DFT results

r2SCAN meta-GGA gives CaWO$_4$ [I4$_1$/a] an electron density-of-states effective mass of 3.74 m₀, a minimum directional electron effective mass of 3.10 m₀, a largest principal value of the conduction-band effective mass tensor of 6.26 m₀, a vertical energy gap from the conduction band edge to the next band up of 0.46 eV, a m*$_{DOS}$,h of 6.41 m₀ and a smallest principal effective mass of holes of 2.26 m₀.

r2SCAN+D4 gives ScOBr [C2/m] an electron density-of-states effective mass of 5.29 m₀, a smallest vertical gap to the next band up among states near the conduction band edge of 0.01 eV, a minimum directional electron effective mass of 1.35 m₀, a vertical energy gap from the conduction band edge to the next band up of 0.04 eV, a m*$_{DOS}$,h of 4.91 m₀ and a smallest separation ΔE$_{min}$ to the next band for near-edge hole states of 0.00 eV.

r2SCAN+D4 predicts that YOBr [C2/m] has an electron density-of-states effective mass of 3.90 m₀, a smallest vertical gap to the next band up among states near the conduction band edge of 0.03 eV, a minimum directional electron effective mass of 1.10 m₀, a largest principal value of the conduction-band effective mass tensor of 6.99 m₀, a vertical energy gap from the conduction band edge to the next band up of 0.14 eV and a m*$_{DOS}$,h of 3.82 m₀.

r2SCAN+D4 gives YOI [C2/m] an electron density-of-states effective mass of 2.80 m₀, a smallest vertical gap to the next band up among states near the conduction band edge of 0.01 eV, a minimum directional electron effective mass of 0.88 m₀, a largest principal value of the conduction-band effective mass tensor of 8.47 m₀, a vertical energy gap from the conduction band edge to the next band up of 0.14 eV and a m*$_{DOS}$,h of 4.31 m₀.